First-principles data

compound & space group & case & theory & remark & formation energy E$_f$ [eV] \\
\hline
In2GaP3 & Pmm2 & neutral Ga vacancy, 24-atom cell, from the pure elements & SCAN+rVV10 & doubtful: it includes the strain energy of another functional's geometry & 4.6 \\